Computed values

Formula; Symmetry; Case; Theory; Result
Sc₆ON₄; C2/m, No. 12; -; hybrid DFT (HSE06); "density of states within about 0.4 eV of the Fermi energy 0.228 states/eV per atom; enthalpy of mixing ΔH_mix from the C2/m end members Sc₆N₅ and Sc₆O₅ -40.62 meV atom⁻¹"
Co₂FeS₄; I4₁/amd, No. 141; neutral S vacancy, 28 atoms per supercell; DFT (r2SCAN); "density of states within about 0.4 eV of the Fermi energy 0.495 states/eV per atom; spin polarization ratio near the Fermi energy -38.63 %; net spin magnetic moment per cell 14.98 Bohr magnetons; largest local magnetic moment (spin contribution) 3.240 Bohr magnetons"
Al₃Ag₂La; P6/mmm, No. 191; La-site Hf, sublattice concentration 1/9; DFT (r2SCAN); density of states within about 0.4 eV of the Fermi energy 0.288 states/eV per atom
Ga₄AgSr₂Ge₃; C222, No. 21; -; DFT (r2SCAN); density of states within about 0.4 eV of the Fermi energy 0.280 states/eV per atom
Ni3Sn-type InTi₃; -; In-site Ca, sublattice concentration 1/6; vdW-DF2; density of states within about 0.4 eV of the Fermi energy 1.355 states/eV per atom
Mo₅W₂C₇; P6̄m2, No. 187; -; mBEEF; density of states within about 0.4 eV of the Fermi energy 0.206 states/eV per atom
Pt₃TeSSe₄; P3m1, No. 156; -; HSE12s; density of states within about 0.4 eV of the Fermi energy 0.157 states/eV per atom
V3WAl2C2; P3m1; neutral W-on-Al antisite (next to 6 Al and 6 V), 32-atom cell; N12; density of states within about 0.4 eV of the Fermi energy 0.607 states/eV per atom
ordered CaPd₂Sn₀.₅Si₁.₅; P4̄m2, No. 115; Sn-site As, sublattice concentration 1/4; MVS; density of states within about 0.4 eV of the Fermi energy 0.440 states/eV per atom
1T-PtSe2; P-3m1; -; rMS-RPBEl; density of states within about 0.4 eV of the Fermi energy 0.227 states/eV per atom
Al₄PdPt₃Sr₂; P4̄m2, No. 115; neutral Pt-on-Al antisite defect (site 2 of 3), 30 atoms per supercell; hybrid DFT (HSE06); density of states within about 0.4 eV of the Fermi energy 0.364 states/eV per atom
V₆HfP₄; P6̄m2, No. 187; neutral P vacancy (9-fold site), 33 atoms per supercell; DFT (r2SCAN); density of states within about 0.4 eV of the Fermi energy 0.735 states/eV per atom